Calculated properties

formula  symmetry  functional  result
C14H10ClN3Pt  C2/c  HSE  calculated energy gap 2.61 eV
Rb3AgNi2F9  C2/m  HSE  calculated energy gap 1.95 eV
Rb3AgPd2F9  P-3m1  r²SCAN  enthalpy of formation -2.12 eV/atom
La4As2N2Se  C2/m  r²SCAN+rVV10  n(La 5d) per atom summed over filled states 1.7; La 5d-band center vs. E_F (occupied states) -2.79 eV; n(La 4f) per atom summed over filled states 0.2; La 4f-band center vs. E_F (occupied states) -1.95 eV; n(As 4s) per atom summed over filled states 1.6; As 4s-band center vs. E_F (occupied states) -10.34 eV
Lu2TlC  P63/mmc  r²SCAN  Lu 5d partial density of states at the Fermi level per eV per Lu atom 0.34; Lu 4f partial density of states at the Fermi level per eV per Lu atom 0.003; Tl 6s partial density of states at the Fermi level per eV per Tl atom 0.028; Tl 6p partial density of states at the Fermi level per eV per Tl atom 0.66; C 2p partial density of states at the Fermi level per eV per C atom 0.066
Ag2Co3F8  C2/m  r²SCAN+U  valence band edge splitting ΔE_v between spin channels 0.16 eV; E_CBM(opposite spin) − E_CBM 0.15 eV
BaMgTe2O7  Ama2  r²SCAN  n(O 2p) per atom summed over filled states 5.1; oxygen 2p band centre (filled states only, valence band top at zero) -2.33 eV
CoCrTe6  R-3  r²SCAN  average volume per atom 25.4 Å3/atom